{"formula": "Ni4NaP3", "sg": "P4/mmm", "xc": "r²SCAN", "density [g/cm³]": 5.69, "energy above competing phases [meV/atom]": 2, "cohesive energy [eV/atom]": 4.29, "states at Fermi level [per eV per atom]": 0.58}
{"formula": "AlCuCs2Cl6", "sg": "I-42m", "xc": "r²SCAN+rVV10", "density [g/cm³]": 2.72, "energy above competing phases [meV/atom]": 88, "cohesive energy [eV/atom]": 3.53}
{"formula": "MnAl6", "sg": "Cmcm", "xc": "r²SCAN", "density [g/cm³]": 3.39, "energy above competing phases [meV/atom]": 16, "cohesive energy [eV/atom]": 3.66, "states at Fermi level [per eV per atom]": 0.30, "experiment": "density 3.3065 g/cm³ (single crystal, contains slight Zn, Zn0.03Mn0.96Al6, X-ray density)"}
{"formula": "ThYAsTe2", "sg": "R3m", "xc": "r²SCAN+rVV10", "density [g/cm³]": 6.53, "energy above competing phases [meV/atom]": 117, "cohesive energy [eV/atom]": 5.24}
{"formula": "Zn2NI", "sg": "Pnma", "xc": "r²SCAN+rVV10", "density [g/cm³]": 5.78, "energy above competing phases [meV/atom]": -60, "cohesive energy [eV/atom]": 2.76}
{"formula": "VLiRb2S4", "sg": "Fddd", "xc": "GGA-PBE", "density [g/cm³]": 2.53, "energy above competing phases [meV/atom]": -29, "cohesive energy [eV/atom]": 3.81}
{"formula": "PbO", "sg": "P-43m", "xc": "r²SCAN+rVV10", "density [g/cm³]": 9.94, "energy above competing phases [meV/atom]": 132, "cohesive energy [eV/atom]": 4.11, "experiment": "PbO (phase not stated): cohesive energy 661.5 kJ/mol (298 K); PbO (red, tetragonal, P4/nmm): density 9.28 g/cm³ (293 K)"}
{"formula": "LaKGeSe4", "sg": "P21", "xc": "GGA-PBE", "density [g/cm³]": 4.26, "energy above competing phases [meV/atom]": -20, "cohesive energy [eV/atom]": 3.96}
{"formula": "MgCa5", "sg": "P-62m", "xc": "r²SCAN", "density [g/cm³]": 1.59}
{"formula": "AgGdSb2", "sg": "P4/nmm", "xc": "r²SCAN", "density [g/cm³]": 8.47, "energy above competing phases [meV/atom]": -33, "cohesive energy [eV/atom]": 3.70, "states at Fermi level [per eV per atom]": 0.21}
{"formula": "Mo2NbCsS6", "sg": "Amm2", "xc": "r²SCAN+rVV10", "density [g/cm³]": 4.19, "energy above competing phases [meV/atom]": 56, "cohesive energy [eV/atom]": 5.01}
{"formula": "GdSb2O4Br", "sg": "P21/c", "xc": "r²SCAN+rVV10", "density [g/cm³]": 6.51, "energy above competing phases [meV/atom]": -51, "cohesive energy [eV/atom]": 5.03}